Calculations on LaAlO3 (I4/mcm) with DFT (PBE) yield a static relative permittivity of 29.7. In experiments on LaAlO3 (phase not stated), the static permittivity is 25 (approximate).
With DFT (PBEsol), we obtain for Sc2MgGeO6 (P2_1/c) (at 5 GPa) a static relative permittivity of 20.0.
With DFT (PBEsol), we obtain for ZnCd5S6 (P3m1) (+1% biaxial strain in the (0001) plane) (remark: doubtful) a static relative permittivity of 9.8.
Calculations on In3Br2I (P-6m2) with DFT (PBEsol) (remark: doubtful) yield a static relative permittivity of 29.4.
Calculations on 4H-carborundum (P6_3mc) (+1% biaxial strain in the (0001) plane) with DFT (PBE) yield a static relative permittivity of 10.6. As measured, unstrained SiC (4H, P63mc) has a static permittivity of 9.66 (300 K).
With DFT (PBEsol), we obtain for Rb2SbNbO6 (Fm-3m) a static relative permittivity of 24.8.
With DFT (PBEsol), we obtain for MgZnO2 (R-3m) (+1% uniaxial strain along [11-20], other dimensions held) a static relative permittivity of 17.1.
Calculations on wurtzite ZnS (P63mc) (-3.6% biaxial strain in the (11-20) plane, other dimensions held) with DFT (PBE) yield a static relative permittivity of 8.4. In the lab, unstrained ZnS (zincblende, F-43m) shows a static permittivity of 8.1.
With DFT (LDA), we obtain for Al3GaAs4 (Cm) (+3% shear strain between [001] and [010]) (remark: doubtful) a static relative permittivity of 12.3.
With DFT (PBEsol), we obtain for delafossite AgAlO2 (R-3m) a static relative permittivity of 10.6.
With DFT (PBEsol), we obtain for SnHfGe2O8 (Cmm2) a static relative permittivity of 18.2.
Calculations on HfSi5N8 (I-4) with DFT (PBEsol) yield a static relative permittivity of 14.3.